Crystal & Symmetry & Method & Average volume per atom [A^3/atom] \\
\hline
W2Nb5 & I4/mmm, #139 & r2SCAN & 17.3 \\